DFT results

Task: estimate the HSE06 result for Ba$_2$ThTiO$_6$ (R$\bar{3}$, no. 148).
Answer: calculated smallest direct band-gap energy E$_g$,dir 4.62 eV

Task: estimate the r2SCAN+rVV10 result for KCd$_4$As$_3$ (P4/mmm, no. 123).
Answer: calculated smallest direct band-gap energy E$_g$,dir 0.27 eV

Task: estimate the r²SCAN result for Tl$_3$NbO$_4$ (P$\bar{3}$, no. 147).
Answer: calculated smallest direct band-gap energy E$_g$,dir 3.50 eV

Task: estimate the HSE06 result for BaSeO3 (P21/m).
Answer: calculated smallest direct band-gap energy E$_g$,dir 5.24 eV